1. Rb3CsP2Br10 (Pmm2, #25), using the CsRb3P2Cl10 cell parameters: r2SCAN Hill shear modulus 11.63 GPa, modulus of elasticity (Hill average) 30.42 GPa, Poisson's ratio (Voigt–Reuss–Hill average) 0.308, polycrystalline longitudinal sound velocity 3.184 km s⁻¹, transverse wave speed c_T in a polycrystalline solid 1.677 km s⁻¹
2. IrBr2I2 (Cmmm, #65): TASK calculated band gap 0.00 eV